DFT results

r2SCAN+rVV10//rev-vdW-DF2 predicts that SiH(CH$_{3}$)$_{3}$ adsorbed on Ru(0001) with an F precoverage of 11.8 nm⁻² (lateral cell area: 1.02 nm²) (remark: the same calculation in rev-vdW-DF2 missed its lab check on clean surfaces) has a binding energy to the surface (negative if bound) of -0.98 eV.